- alpha-cristobalite SiO2 (101) surface carrying 4.9 × 10¹⁴ single silanols/cm², band of the bend of OH bonded to Si (the highest in wavenumber of 3 such; one mode per cell) at the reacting site after the step O-H* + SiMe2(NMe2)2 → O-SiMe(NMe2)2* + CH4, in-plane cell area of 1.6 nm²: rev-vdW-DF2 (remark: not checked against measurements; the product may have lower forms) infrared intensity I⊥ (per cell, field perpendicular to the surface plane) 52 km/mol
- hydroxyl-terminated α-Al2O3(0001) (15.3 μ-OH/nm²), band of the O-H stretch of hydrogen-bonded OH bonded to two Al and Hf (2 modes per cell) at the reacting site after the step O-H* + HfCl4 → O-HfCl3* + HCl, in-plane cell area of 1.4 nm²: PBEsol (remark: not checked against measurements; the product may have lower forms; rough, from few k-points) IIR per cell (in-plane, x + y) 2100 km/mol
- (2×1)-reconstructed Si(100) surface with each dimer atom capped by a single H, band of the symmetric C-H stretch of CH3 bonded to C (3 modes per cell) at the reacting site after the step Si-H* + Hf(NEtMe)4 → Si-Hf(NEtMe)3* + HNEtMe, in-plane cell area of 1.2 nm²: rev-vdW-DF2 (remark: not checked against measurements; the product may have lower forms) infrared intensity I⊥ (per cell, field perpendicular to the surface plane) 23 km/mol
- β-Si3N4(0001) (NH2: 6.0 nm⁻², NH: 6.0 nm⁻²), band of the rock of CH2 bonded to C and N (mixed with the rock of CH3 bonded to C; the higher in wavenumber of 2 such; one mode per cell) at the reacting site after the step N-H* + Hf(NEtMe)4 → N-Hf(NEtMe)3* + HNEtMe, in-plane cell area of 1.5 nm²: rev-vdW-DF2 (remark: not checked against measurements; the product may have lower forms) infrared intensity I⊥ (per cell, field perpendicular to the surface plane) 0.0 km/mol
- hydroxylated m-HfO2(-111) with 2.3 terminal and 2.3 bridging OH groups per nm², band of the symmetric Si-C stretch of CH3 bonded to Si (one mode per cell) at the reacting site after the step O-H* + SiMe3Cl → O-SiMe3* + HCl, in-plane cell area of 1.3 nm²: r2SCAN+rVV10 (remark: not checked against measurements; the product may have lower forms) infrared intensity I⊥ (per cell, field perpendicular to the surface plane) 0.7 km/mol